First-principles data

(314̄4) twin boundary in zirconium with the hexagonal close-packed structure by r2SCAN (remark: not checked against measurements; r2SCAN puts another bulk phase lower; a lower structure may exist; the work of separation may be too high; may not be converged; may depend on the cell's size; the boundary is a wide layer) → W_sep (work of separation) 2.95 J m-2
the (21-32) twin boundary in WC-type MoP by RPBE (remark: not checked against measurements) → W_sep (work of separation) 2.13 J m-2
contact between two (001) faces of C54-phase TiSi₂ with 6.8 interfacial hydrogen atoms per square nanometer, bottom-to-top sequence, in-plane close-packed directions aligned, indexed with a < b < c by PBEsol (remark: the same calculation in r2SCAN missed its lab check; an idealized interface) → lowest work of separation over all cuts 3.68 J m-2
the Σ43 (335)[1-10] symmetric tilt grain boundary in bcc Ta by r2SCAN (remark: not checked against measurements; a lower structure may exist; may depend on the cell's size) → W_sep (work of separation) 4.96 J m-2